{"formula": "HgAg2GeS2Te2", "sg": "No. 42", "case": "V_Hg[0] center, 32-atom cell", "xc": "v2-sregTM", "density of states N(E) averaged over approximately EF ± 0.4 eV [states/eV per atom]": 0.316}
{"formula": "Ti2Hf2Te5SSe2", "sg": "No. 1", "xc": "DFT-LDA", "density of states N(E) averaged over approximately EF ± 0.4 eV [states/eV per atom]": 0.409}
{"formula": "NiNb3S6", "sg": "No. 182", "case": "Ga_Ni center, 1 in 4", "xc": "r²SCAN+rVV10", "density of states N(E) averaged over approximately EF ± 0.4 eV [states/eV per atom]": 0.330, "spin polarisation of the electronic states near the Fermi level [%]": 7.03, "net spin magnetic moment per cell [μB]": 5.128, "maximum site-projected spin moment [μB]": 1.194}
{"formula": "ZrHfN2", "sg": "No. 187", "case": "V_Hf[0] center, 48-atom cell", "xc": "HISS", "density of states N(E) averaged over approximately EF ± 0.4 eV [states/eV per atom]": 0.198}
{"formula": "1T-platinum diselenide", "case": "Ag_Pt center, 1 in 9", "xc": "r²SCAN+rVV10", "density of states N(E) averaged over approximately EF ± 0.4 eV [states/eV per atom]": 0.254}
{"formula": "Ir3Ca5O12", "sg": "No. 189", "case": "Sr_Ca center (6-fold site), 1 in 10", "xc": "r2SCAN meta-GGA", "density of states N(E) averaged over approximately EF ± 0.4 eV [states/eV per atom]": 0.514}
{"formula": "IrAl3", "sg": "P63/mmc", "case": "Sn substituting for Ir, 25% Sn", "xc": "HSE06 hybrid DFT", "density of states N(E) averaged over approximately EF ± 0.4 eV [states/eV per atom]": 0.156}
{"formula": "Ge3Si7C2", "sg": "No. 8", "case": "B_C center (next to 2 Ge and 2 Si), 1 in 6", "xc": "HSE06 hybrid DFT", "density of states N(E) averaged over approximately EF ± 0.4 eV [states/eV per atom]": 0.069}
{"formula": "Nb3B2", "sg": "No. 127", "case": "Pb_Nb center (12-fold site), 16.7% Pb", "xc": "GGA-PBEsol", "density of states N(E) averaged over approximately EF ± 0.4 eV [states/eV per atom]": 0.472}
{"formula": "TiZrTe4", "sg": "No. 10", "case": "Ca_Ti center, 1 in 4", "xc": "r²SCAN+rVV10", "density of states N(E) averaged over approximately EF ± 0.4 eV [states/eV per atom]": 0.290}
{"formula": "Bi3Ba", "sg": "No. 221", "xc": "HSE06 hybrid DFT", "remark": "doubtful", "density of states N(E) averaged over approximately EF ± 0.4 eV [states/eV per atom]": 0.490}
{"formula": "In3RhLa3Si2", "sg": "No. 157", "case": "In_La[0] center, 27-atom cell", "xc": "r2SCAN meta-GGA", "remark": "doubtful: the average over energy may be far from the value at the Fermi level itself, and can even change the other way", "density of states N(E) averaged over approximately EF ± 0.4 eV [states/eV per atom]": 0.398}